| Compound | Space group | Functional | ΔH$_f$ [eV per atom] | observed |
|---|---|---|---|---|
| SnSe | P6$_3$mc | r²SCAN+rVV10 | -0.42 | SnSe (SOL-B): formation enthalpy -22.6 kcal/mol, or -0.49 eV/atom (298 K) |